Simulation summary

[LDA] tetragonal Mg2Rh5GaB2 [P4/mbm, no. 127], Zn substitutional on Ga, 1 in 4 (remark: doubtful: it includes the strain energy of another functional's geometry): energy of substitution = 0.63 eV
[HSE06] cubic PbSe2 [Pa-3, no. 205], Te substitutional on Se, 1 in 16 (remark: doubtful: it includes the strain energy of another functional's geometry): energy of substitution = 0.19 eV
[r²SCAN+rVV10] monoclinic Ru5Rh2Al7 [P2/m, no. 10], Co substitutional on Rh, 1 in 4 (remark: doubtful: it includes the strain energy of another functional's geometry): energy of substitution = 1.45 eV
[GAM] monoclinic TiAu9 [C2/m, no. 12], In substitutional on Au (site 2 of 5), 1 in 27 (remark: doubtful: it includes the strain energy of another functional's geometry): energy of substitution = -0.51 eV
[HSE06] tetragonal Zr2TiNi4Sb4 [I-42m, no. 121], P substitutional on Sb (site 1 of 2), 1 in 12 (remark: doubtful: it includes the strain energy of another functional's geometry): energy of substitution = 0.11 eV
[r2SCAN] tetragonal BaLaTe2 [P4/mmm, no. 123], S substitutional on Te (next to 4 Ba and 2 La), 1 in 16: energy of substitution = -0.64 eV
[PET-OMat-S+D3(BJ) (machine-learned potential)] 2H β-GaSe, B substitutional on Ga, 1 in 16: energy of substitution = 1.67 eV
[PBEsol] monoclinic InGaAl4Sb6 [Pm, no. 6], Hg substitutional on In, 1 in 4 (remark: doubtful): energy of substitution = 0.62 eV
[PBEsol] hexagonal Tl3BO3 [P63/m, no. 176], Ga substitutional on B, 1 in 4: energy of substitution = 2.70 eV
[r2SCAN] hexagonal Bi2Ge3O9 [P63/m, no. 176], Mn substitutional on Bi, 1 in 4: energy of substitution = -0.23 eV
[LDA] monoclinic In7GaSe6S2 [Pm, no. 6], Cl substitutional on S (site 2 of 2), 1 in 4 (remark: doubtful: it includes the strain energy of another functional's geometry): energy of substitution = 0.45 eV
[r2SCAN] tetragonal FeNi5P [P4/mmm, no. 123], Mn substitutional on Fe, 1 in 4: energy of substitution = -0.45 eV
[PBEsol] monoclinic Y8Sb3Te4 [C2/m, no. 12], As substitutional on Sb (site 1 of 2), 1 in 6: energy of substitution = -0.88 eV
[SevenNet-l3i5 (machine-learned potential)] Ta3Sn [Pm-3n], Cr substituting for Ta, 1 in 24: energy of substitution = 0.80 eV
[PET-OMat-S (machine-learned potential)] triclinic Cd5Zn2Se3Te4 [P1, no. 1], Mg substitutional on Cd (site 5 of 5), 1 in 10: energy of substitution = -1.04 eV
[r2SCAN] Y2Sc3AlN6 [C2], Cd substituting for Sc (site 2 of 3), 1 in 9: energy of substitution = 5.80 eV
[r2SCAN] hexagonal Zr2GaN [P63/mmc, no. 194], Pb substitutional on Zr, 1 in 16: energy of substitution = 3.69 eV
[PBEsol] tetragonal MgPd2Cu [I4/mmm, no. 139], Cd substitutional on Pd (site 1 of 2), 1 in 16: energy of substitution = 0.72 eV
[PET-OMAD-S (machine-learned potential)] orthorhombic LiIrSn4 [Fmmm, no. 69], Au substitutional on Li, 1 in 4: energy of substitution = 1.12 eV
[PBEsol] L21 MnCo2Al, Fe substitutional on Mn, 1 in 8: energy of substitution = -0.04 eV
[LAK] zincblende BeSe [F-43m, no. 216], Sn substitutional on Be, 1 in 16 (remark: doubtful: it includes the strain energy of another functional's geometry): energy of substitution = 3.85 eV
[r2SCAN] tetragonal Ge2Si3 [I-4m2, no. 119], As substitutional on Si (site 2 of 3), 1 in 18: energy of substitution = 0.64 eV
[r²SCAN+D3(BJ)] rhombohedral In3GaSe4 [R3m, no. 160], Bi substitutional on Se (site 3 of 4), 1 in 16: energy of substitution = 1.93 eV
[r2SCAN] rhombohedral Pd3AuSn2Sb6 [R-3, no. 148], Ag substitutional on Pd, 1 in 6: energy of substitution = 1.44 eV